We ran rigid-ion Morse (force field) on the magnesium zinc oxide Mg2Zn3O5 (Cm) (+1.5% axial strain in the [100] direction) and found that its E_strain is 1.164 meV per atom and its tension-positive uniaxial stress is 2.118 GPa.
We ran GFN1-xTB (tight binding) on a two-dimensional structure of tungsten molybdenum sulfide WMoS4 (+3.2% uniaxial strain along the shortest lattice vector, other dimensions fixed) and found that its E_strain is 9.054 meV per atom and its uniaxial stress (tension positive) is 2.871 N/m.
We ran PET-MAD-S 1.6 (machine-learned potential) on the Mg-Zn compound MgZn (P-6m2) (under biaxial strain of +1.5% in the (0001) plane) and found that its E_strain is 2.432 meV per atom and its average in-plane stress (tensile positive) is 1.395 GPa.
When Pb3Sn2S2Se3 (R-3m) (under biaxial strain of +1% in the (10-10) plane) is calculated with PET-MAD-S 1.6 (machine-learned potential), the E_strain is 1.313 meV per atom and the average in-plane stress (tensile positive) is 0.732 GPa.
When CsCl-type MgAu (under biaxial strain of -3% in the (111) plane) is calculated with EAM (force field), the E_strain is 23.77 meV per atom and the average in-plane stress (tensile positive) is -6.903 GPa.
When the magnesium zinc oxide MgZnO2 (R-3m) (biaxially strained by -2.4% in the (0001) plane, cell otherwise fixed) is calculated with LDA, the E_strain is 15.74 meV per atom and the average in-plane stress (tensile positive) is -11.78 GPa.
When the cesium potassium bromide CsKBr2 (P-3m1) (under biaxial strain of +1.5% in the (0001) plane) is calculated with r2SCAN, the E_strain is 1.086 meV per atom and the average in-plane stress (tensile positive) is 0.316 GPa.
We ran PET-MAD-S 1.6 (machine-learned potential) on the strontium titanium tin oxide Sr2TiSnO6 (Fm-3m) (biaxially strained by +2% in the (001) plane, cell otherwise fixed) and found that its E_strain is 12.25 meV per atom and its average in-plane stress (tensile positive) is 7.362 GPa.
When titanium(IV) oxide (P3_121) (+1.5% axial strain in the [0001] direction) is calculated with GFN1-xTB (tight binding), the E_strain is 0.541 meV per atom and the tension-positive uniaxial stress is 0.689 GPa.
We ran rigid-ion Morse (force field) on calcio-olivine (calcium orthosilicate) (biaxially strained by +2% in the (100) plane, cell otherwise fixed) and found that its E_strain is 7.861 meV per atom and its average in-plane stress (tensile positive) is 4.310 GPa.
We ran PET-OMat-S (machine-learned potential) on the W-Al compound W2Al (P4_2/mnm) (under biaxial strain of -0.5% in the (110) plane) and found that its E_strain is 1.233 meV per atom and its average in-plane stress (tensile positive) is -2.512 GPa.
When Pb5SSe4 (I4/mmm) (under biaxial strain of -1.5% in the (110) plane) is calculated with PBEsol, the E_strain is 6.396 meV per atom and the average in-plane stress (tensile positive) is -2.498 GPa.